{"formula": "(11-20) rhombohedral Cd1 Hg1 S2 surface", "sg": "R3m", "case": "thickness t = 4.2 Å", "xc": "SevenNet-0 (machine-learned potential)", "γ_surf [J m-2]": 0.17}
{"formula": "(110) rock-salt tin selenide surface", "sg": "Fm-3m", "case": "thickness t = 6.3 Å", "xc": "PBEsol", "γ_surf [J m-2]": 0.54}
{"formula": "TiRuO4", "sg": "Cmmm", "case": "(010) surface, 10.0 Å film", "xc": "PBE", "γ_surf [J m-2]": 0.57}
{"formula": "CoAg2Cu", "sg": "C2/m", "case": "(010) surface, 4.0 Å film", "xc": "PW91", "remark": "doubtful: it includes the strain energy of another functional's geometry", "γ_surf [J m-2]": 1.29}
{"formula": "In3PAsSb", "sg": "Cm", "case": "(010) surface, 4.4 Å film", "xc": "PBE", "γ_surf [J m-2]": 0.35}
{"formula": "(110) cubic aluminum antimonide surface", "sg": "F-43m", "case": "thickness t = 13.1 Å", "xc": "PBE", "remark": "doubtful: it includes the strain energy of another functional's geometry", "γ_surf [J m-2]": 0.54}
{"formula": "CsRbSe", "sg": "P4/nmm", "case": "(100) surface, 8.6 Å film", "xc": "PW91", "remark": "doubtful: it includes the strain energy of another functional's geometry", "γ_surf [J m-2]": 0.26}
{"formula": "(10-10) NiAs-type nickel bismuthide surface", "sg": "P63/mmc", "case": "thickness t = 10.7 Å", "xc": "PBE", "remark": "doubtful: it includes the strain energy of another functional's geometry", "γ_surf [J m-2]": 0.65}
{"formula": "rhombohedral Bi", "sg": "R-3m", "case": "(10-11) surface, 11.1 Å film", "experiment": "Bi (phase not stated): mean surface energy = 0.55 J/m² (523 K)", "xc": "SevenNet-0 (machine-learned potential)", "γ_surf [J m-2]": 0.18}
{"formula": "(110) fcc iridium surface", "case": "thickness t = 16.3 Å", "xc": "optB88-vdW", "remark": "doubtful: it includes the strain energy of another functional's geometry", "γ_surf [J m-2]": 3.15}
{"formula": "(010) monoclinic barium pernitride surface", "sg": "C2/c", "case": "thickness t = 4.4 Å", "xc": "r2SCAN", "γ_surf [J m-2]": 0.73}
{"formula": "W", "sg": "Im-3m", "case": "(110) surface, 4.5 Å film", "experiment": "W (Im-3m): mean surface energy = 2.8 J/m² (crystal-vapor)", "xc": "LDA", "remark": "doubtful: it includes the strain energy of another functional's geometry", "γ_surf [J m-2]": 3.49}
{"formula": "(010) monoclinic Al1 Ga1 N6 Sc4 surface", "sg": "C2/m", "case": "thickness t = 13.8 Å", "xc": "r2SCAN+D3(BJ)", "γ_surf [J m-2]": 3.18}
{"formula": "Hf2Ta3", "sg": "C2/m", "case": "(100) surface, 13.8 Å film", "xc": "PBEsol", "remark": "doubtful: it includes the strain energy of another functional's geometry", "γ_surf [J m-2]": 2.06}
{"formula": "(110) chalcopyrite GaAlP2 surface", "case": "thickness t = 3.9 Å", "xc": "PBE", "remark": "doubtful: it includes the strain energy of another functional's geometry", "γ_surf [J m-2]": 0.67}
{"formula": "(100) tetragonal Cd2 Se3 Zn1 surface", "sg": "I-4m2", "case": "thickness t = 6.4 Å", "xc": "PBEsol", "remark": "doubtful: it includes the strain energy of another functional's geometry", "γ_surf [J m-2]": 0.38}
{"formula": "(11-20) rhombohedral C1 Ge1 Si1 Sn1 surface", "sg": "R3m", "case": "thickness t = 9.4 Å", "xc": "r2SCAN", "γ_surf [J m-2]": 1.26}
{"formula": "Cu2O", "sg": "Pn-3m", "case": "(111) surface, 7.5 Å film", "xc": "PBEsol", "remark": "doubtful: it includes the strain energy of another functional's geometry", "γ_surf [J m-2]": 0.94}
{"formula": "(010) orthorhombic cadmium stannate surface", "sg": "Pbam", "case": "thickness t = 14.9 Å", "xc": "PBE+D3", "remark": "doubtful: it includes the strain energy of another functional's geometry", "γ_surf [J m-2]": 1.25}
{"formula": "(001) cubic gadolinium nitride surface", "sg": "Fm-3m", "case": "thickness t = 4.9 Å", "xc": "PET-OMat-S (machine-learned potential)", "γ_surf [J m-2]": 0.71}
{"formula": "(010) orthorhombic Ge1 Pd2 Si1 surface", "sg": "Pmc21", "case": "thickness t = 18.5 Å", "xc": "r2SCAN", "γ_surf [J m-2]": 1.62}
{"formula": "(010) monoclinic Ge1 N4 Si2 surface", "sg": "P21/m", "case": "thickness t = 7.4 Å", "xc": "PBE", "remark": "doubtful: it includes the strain energy of another functional's geometry", "γ_surf [J m-2]": 2.42}
{"formula": "(001) rock-salt lead telluride surface", "case": "thickness t = 9.7 Å", "xc": "r2SCAN", "remark": "doubtful: it includes the strain energy of another functional's geometry", "γ_surf [J m-2]": 0.24}
{"formula": "Ti2SiGe", "sg": "C2/m", "case": "(010) surface, 7.3 Å film", "xc": "PBE", "remark": "doubtful: it includes the strain energy of another functional's geometry", "γ_surf [J m-2]": 1.45}
{"formula": "TiAuCu2", "sg": "P4/mmm", "case": "(110) surface, 8.9 Å film", "xc": "BLYP", "remark": "doubtful: it includes the strain energy of another functional's geometry", "γ_surf [J m-2]": 1.02}
{"formula": "(110) orthorhombic Co1 Ni1 Pd2 surface", "sg": "Pmm2", "case": "thickness t = 8.5 Å", "xc": "PBEsol", "γ_surf [J m-2]": 1.84}
{"formula": "(110) orthorhombic Hg1 O2 Zn1 surface", "sg": "Cmmm", "case": "thickness t = 6.1 Å", "xc": "PBE+D4", "remark": "doubtful: it includes the strain energy of another functional's geometry", "γ_surf [J m-2]": 0.43}
{"formula": "(100) tetragonal Ba1 Cd1 F1 P1 surface", "sg": "P4/nmm", "case": "thickness t = 6.6 Å", "xc": "r2SCAN", "γ_surf [J m-2]": 0.76}
{"formula": "(0001) rhombohedral Mo2 O1 P2 surface", "sg": "R-3m", "case": "thickness t = 12.4 Å", "xc": "r2SCAN", "remark": "doubtful: it includes the strain energy of another functional's geometry", "γ_surf [J m-2]": 0.67}
{"formula": "(100) orthorhombic Pd1 S1 Se1 surface", "sg": "Pca21", "case": "thickness t = 11.4 Å", "xc": "r2SCAN", "remark": "doubtful: it includes the strain energy of another functional's geometry", "γ_surf [J m-2]": 0.81}
{"formula": "Bh CoPt", "sg": "P-6m2", "case": "(11-20) surface, 6.7 Å film", "xc": "LDA", "remark": "doubtful: it includes the strain energy of another functional's geometry", "γ_surf [J m-2]": 2.62}
{"formula": "(0001) hexagonal Al3 Lu1 surface", "sg": "P63/mmc", "case": "thickness t = 9.2 Å", "xc": "LDA", "remark": "doubtful: it includes the strain energy of another functional's geometry", "γ_surf [J m-2]": 1.46}